Computed values

Crystal & Symmetry & System & Theory & Remark & Result \\
\hline
monoclinic hafnium dioxide & - & V_O–Sr_Hf, defect charge -2, O site with CN = 3, host d(O–Hf) = 2.04–2.14 Å & r2SCAN meta-GGA & such values missed their lab check & initial-state O 1s core-level binding energy shift relative to the pristine crystal for an atom 2.4 Å from the defect center -0.89 eV; initial-state O 1s core-level binding energy shift relative to the pristine crystal for an atom 2.5 Å from the defect center -1.10 eV; initial-state O 1s core-level binding energy shift relative to the pristine crystal for an atom 2.6 Å from the defect center -0.81 eV; initial-state O 1s core-level binding energy shift relative to the pristine crystal for an atom 2.7 Å from the defect center -0.69 eV; initial-state O 1s core-level binding energy shift relative to the pristine crystal for an atom 2.9 Å from the defect center -0.15 eV; average change in oxygen 1s binding energy from its perfect-crystal value for 2 atoms 3.1 Å from the defect center (initial-state approximation) -0.24 eV \\
beta-gallia & C2/m, #12 & N_O–Li_Ga, +3 charge state, on the oxygen site coordinated by 3 Ga at 1.84 to 1.94 Å and the gallium site coordinated by 4 O at 1.84 to 1.87 Å & r2SCAN meta-GGA & such values missed their lab check & initial-state O 1s core-level binding energy shift relative to the pristine crystal for an atom 3.3 Å from the defect center 1.41 eV; initial-state O 1s core-level binding-energy shift relative to the perfect crystal (single atom 3.5 Å from the defect center, lower value of the 2 inequivalent sites at that distance) 0.93 eV; O 1s BE(defective) − BE(pristine), initial state only, single atom, higher-valued of 2 kinds of site at 3.5 Å from the defect centre 1.03 eV; initial-state O 1s core-level binding energy shift relative to the pristine crystal for an atom 3.7 Å from the defect center 1.09 eV; initial-state O 1s core-level binding energy shift relative to the pristine crystal for an atom 4.1 Å from the defect center 1.36 eV \\